{"formula": "ScCu₂GaO₄", "sg": "P3̄m1", "case": "neutral interstitial Li (Liᵢ), 32 atoms/cell", "xc": "DFT (PBE)", "calculated widest gap in the density of states around EF [eV]": 0.890, "calculated electronic gap between occupied and empty levels [eV]": 0.000}
{"formula": "1T-tantalum disulfide", "sg": "P3̄m1", "case": "sheet, 3-layer", "xc": "PBE+D3(BJ)", "DOS near EF (about ±0.2 eV) [states/eV per atom]": 0.483}
{"formula": "HfZrO4", "sg": "Pmmn", "case": "(100) surface, 8.9 Å film", "xc": "r2SCAN+D3(BJ)", "ionisation energy [eV]": 5.3}
{"formula": "MgCdS₂O₈", "sg": "Amm2", "xc": "DFT (PBEsol)", "remark": "doubtful: the cell and its end members may not have kept one structure", "enthalpy of mixing ΔH_mix from the Cmcm end members MgSO₄ and CdSO₄ [meV atom⁻¹]": 24.15}